DFT results

magnesium gallium selenide (I$\bar{4}$2m) by r2SCAN+rVV10 -> mean Bader basin volume (Mg) 6.8 Å³, mean Bader basin volume (Ga) 14.6 Å³, mean Bader basin volume (Se) 34.5 Å³
Zr$_2$WRu$_5$B$_2$ (P4/mbm) by r²SCAN -> interband ε2 (3 eV) 28, interband ε2 (5 eV) 15